Calculated properties

Calculations on tetragonal OSc2 (space group I4_1/amd, No. 141) with MACE-MPA-0 (machine-learned potential) yield a volume of 16 A^3/atom. Calculations on cubic CaLaSn4 (space group F-43m, No. 216) with r2SCAN+SOC yield a volume of 29 A^3/atom. With hybrid DFT (HSE06), we obtain for rhombohedral NbNi4 (space group R-3m, No. 166) (remark: doubtful: the cell isn't fully relaxed) a volume of 13 A^3/atom. With DFT-PBEsol, we obtain for monoclinic Al5Cu2Ru3 (space group P2/m, No. 10) a volume of 13 A^3/atom.